According to PBEsol, tetragonal Ti3TaRu3Co (P4mm) has a stiffness matrix element C44 of 88.06 GPa, a Poisson's ratio (Voigt–Reuss–Hill average) of 0.312, a polycrystalline longitudinal sound velocity of 5.916 km s⁻¹, an aggregate shear-wave velocity V_S of 3.091 km s⁻¹ and a Θ_D (elastic) of 425.9 K. At the PET-OMAD-S (machine-learned potential) level, rhombohedral KSnS2 (R-3m) shows a stiffness matrix element C44 of 25.41 GPa, a Poisson's ratio (Voigt–Reuss–Hill average) of 0.319, a polycrystalline longitudinal sound velocity of 4.040 km s⁻¹, an aggregate shear-wave velocity V_S of 2.083 km s⁻¹ and a Θ_D (elastic) of 238.2 K.